First-principles data

At the r²SCAN level, Nb substituting for Mo in amorphous Mo₂C (mean over sites) (remark: a learned potential made the glass) shows an atoms-in-molecules (AIM) charge on Nb of 1.05 e, a Bader volume of Nb of 13.2 Å³, a Nb magmom of 0 μB and a shortest Nb–X distance (X = any atom) of 2.21 Å.